Simulation summary

crystal, space group, theory, result, measured
Zr3N4, Fd-3m, r2SCAN, theoretical density 5.74 g/cm³; atomisation energy per atom 6.94 eV/atom, Zr3N4 (phase not stated): density 5.9 g/cm³
ScRhW3O12, No. 148, r2SCAN, theoretical density 4.73 g/cm³; decomposition energy ΔEd (compound minus competing phases) 38 meV atom⁻¹; atomisation energy per atom 6.28 eV/atom, -
FeRh11Bi36, No. 147, r2SCAN+rVV10, theoretical density 10.74 g/cm³; decomposition energy ΔEd (compound minus competing phases) 25 meV atom⁻¹; atomisation energy per atom 3.48 eV/atom; density of states at the Fermi level 0.06 per eV per atom, -
LiNi3(PO4)2, P-1, r2SCAN+U, theoretical density 4.74 g/cm³, -
SrZnNiO3, No. 11, r2SCAN+U, theoretical density 5.62 g/cm³; decomposition energy ΔEd (compound minus competing phases) 118 meV atom⁻¹, -
NbCO4, No. 136, r2SCAN+rVV10, theoretical density 3.52 g/cm³; decomposition energy ΔEd (compound minus competing phases) 72 meV atom⁻¹; atomisation energy per atom 6.47 eV/atom, -
Ag2TaNbTe5, No. 2, r2SCAN+rVV10, theoretical density 8.13 g/cm³; decomposition energy ΔEd (compound minus competing phases) 48 meV atom⁻¹; atomisation energy per atom 4.08 eV/atom; density of states at the Fermi level 0.43 per eV per atom, -
ZrRuO4, No. 29, r2SCAN, theoretical density 6.42 g/cm³; decomposition energy ΔEd (compound minus competing phases) 68 meV atom⁻¹; atomisation energy per atom 6.29 eV/atom; density of states at the Fermi level 0.15 per eV per atom, -
Nb3Ge5, No. 15, r2SCAN, theoretical density 7.95 g/cm³; decomposition energy ΔEd (compound minus competing phases) 49 meV atom⁻¹; atomisation energy per atom 5.15 eV/atom; density of states at the Fermi level 0.36 per eV per atom, -
YNb3O6, No. 155, r2SCAN, theoretical density 6.02 g/cm³; decomposition energy ΔEd (compound minus competing phases) -23 meV atom⁻¹; atomisation energy per atom 7.03 eV/atom, -
BaNi2Fe2N4, P21/m, r2SCAN, theoretical density 6.05 g/cm³; decomposition energy ΔEd (compound minus competing phases) 83 meV atom⁻¹; atomisation energy per atom 4.69 eV/atom; density of states at the Fermi level 0.20 per eV per atom, -
Mg3IrO6, No. 14, r2SCAN, theoretical density 5.93 g/cm³; atomisation energy per atom 4.97 eV/atom, -